Computed values

cubic MgPt2Al (Fm-3m, cubic), Vac_Al (q = 0) defect; r²SCAN; vacancy-induced Δμ_tot: 0.00 Bohr magnetons
B1 TiO, (100) surface plane; r²SCAN; surface energy σ: 0.9 J/m^2